Calculated properties

formula; space group; case; functional; formation energy with Fermi level at valence band top (charge 0) [eV]; formation energy with Fermi level at valence band top (charge -1) [eV]
In2 S2 Se2 Zn1; No. 1; N substitutional on Se, site 1a at 0.13 0.64 0.73, in the growth that favours it most; r2SCAN+rVV10 with HSE06 band edges; 3.12; 4.14